Computed values

NbNi₂Ir (#59), wavelength: 633, thickness: 10
functional: r2SCAN, for the best-conducting or the mean polarisation
energy ħω_pl of the lowest plasma resonance (highest-conductivity or mean polarisation): 15.08 eV

PdBi (#194)
functional: r2SCAN, for the best-conducting or the mean polarisation
energy ħω_pl of the lowest plasma resonance (highest-conductivity or mean polarisation): 10.99 eV

Sc₃NiC₄ (#71)
functional: r2SCAN, for the best-conducting or the mean polarisation
energy ħω_pl of the lowest plasma resonance (highest-conductivity or mean polarisation): 13.05 eV

Tl₃NbMo₂S₆ (#189)
functional: r2SCAN, for the best-conducting or the mean polarisation
energy ħω_pl of the lowest plasma resonance (highest-conductivity or mean polarisation): 8.81 eV